When Ti(CH3)Cp adsorbed on Al-terminated Al3Ti(110) is calculated with r²SCAN+rVV10//rev-vdW-DF2 (remark: the same calculation in rev-vdW-DF2 missed its lab check), the E_f [reference phases: Ti(s), CH₄(g), H₂(g)] is 5.17 eV.
We ran r²SCAN with a full core hole on an O atom (neighbours In at 2.06 Å (which has 4 O), Ga at 2.14 Å (5 O), In at 2.19 Å (5 O), Zn at 2.28 Å (5 O); 2.59 Å from the defect) at an O vacancy (charge +2; the missing O was bonded to 3 In and 1 Ga; nearest metals In at 2.2 Å, In at 2.4 Å, Ga at 2.6 Å, In at 2.8 Å and In at 3.8 Å) in amorphous oxide with a metal composition of In:Ga:Zn = 4:1:1 (remark: such values missed their lab check; a learned potential made the glass) and found that its O K-edge XAS onset shift vs. the same atom in the defect-free structure is -1.38 eV and its O K-edge absorption centroid shift relative to the same atom without the defect is -0.33 eV.
When erbium-doped Hf₀.₅Zr₀.₅O₂ in the polar Pca2_1 phase, Er on 6.25% of cation sites with compensating V_O on 1.56% of O sites (film orientation (001), 0% biaxial strain, Hf₁₅Zr₁₅Er₂O₆₃ simulation cell, one quasi-random structure) is calculated with HSE06 on r²SCAN+rVV10 geometries (remark: not checked against measurements; 4f levels left out), the calculated electronic band gap (counting any defect levels) is 4.90 eV.
We ran rev-vdW-DF2 on Cl in place of one Mo atom 5.0 Å below the Si-terminated tetragonal MoSi2(112) surface (Cl relaxes off the site) (remark: this method missed its lab check on pure metals) and found that its substitutional formation energy E_f (μ_Cl from gaseous HCl minus 1/2 H₂, μ_Mo from bulk solid Mo) is 6.27 eV.
We ran r²SCAN ΔSCF on r²SCAN+rVV10 geometries on an N atom (bonded to 3 Si of the surface) of reacted NF3 (split into N (on Si) and 3 × F (on Si)) on Si(100)-(2×1), with one OH and one H on each dimer, and every OH on the same side of the row (coverage 0.85 per nm²) (remark: not checked against measurements; other products may be lower) and found that its ΔBE(N 1s) vs. gas-phase NF₃ (reference N bonded to 3 F) is -12.73 eV, its N 1s BE shift, initial-state part (reference: N bonded to 3 F in gas-phase NF₃) is -8.40 eV and its final-state contribution to the N 1s core-level shift relative to N bonded to 3 F in gas-phase NF₃ is -4.33 eV.
We ran a collision-limit estimate on ωB97M(2)//PBE0-D3(BJ) on the gas-phase reaction TiCl2(NH2)2 → TiCl(NH2)2 + Cl (remark: not checked against measurements) and found that its upper bound on log10(k∞/s⁻¹) at 200 °C is -28.7, its upper bound on log10(k∞/s⁻¹) at 300 °C is -20.8 and its upper bound on log10(k∞/s⁻¹) at 400 °C is -15.2.
We ran LAK on r²SCAN geometries on a Ga atom (neighbours O at 1.89, 1.90 and 1.99 Å; nearest metal Ga at 2.97 Å; 1.96 Å from the defect) with the most spin in its sphere at an O vacancy holding one H (charge 0; as H on metal; the missing O was bonded to 2 Ga and 1 Zn; nearest metals Ga at 1.9 Å, Ga at 2.0 Å, Zn at 2.3 Å, Ga at 3.2 Å and Ga at 3.3 Å) in amorphous Ga-Zn oxide (Ga:Zn = 5:1) (remark: a learned potential made the glass; it may ionize in a larger cell; this form is never the stable one in HSE06) and found that its s-orbital spin population in the atom's PAW sphere is 0.248 electrons, its spin-up minus spin-down p occupancy of the atom's PAW sphere is 0.139 electrons and its d-orbital spin population in the atom's PAW sphere is -0.007 electrons.
When a Re-for-Si substitution (Re_{Si}) in 4H-silicon carbide (at the k site of Si, total magnetic moment 2 μ_B for q = +1 and 1 μ_B for q = 0) is calculated with DD-r²SCAN (remark: such values missed their lab check), the E(q = +1, R_eq of q = 0) − E(q = +1, R_eq of q = +1) is 0.29 eV, the electron–phonon coupling strength (Huang–Rhys factor) in charge state +1, from the geometry of charge state 0 is 7.1, the ħω_eff, charge state q = +1, along the +1/0 configuration coordinate is 32 meV, the E(q = 0, R_eq of q = +1) − E(q = 0, R_eq of q = 0) is 0.26 eV, the electron–phonon coupling strength (Huang–Rhys factor) in charge state 0, from the geometry of charge state +1 is 6.5 and the ħω_eff, charge state q = 0, along the +1/0 configuration coordinate is 30 meV.